- zinc germanium nitride (ZnGeN$_2$) (P3m1, no. 156), (11-20) surface plane, 9.6-Å-thick slab: GGA-PBE EA 5.09 eV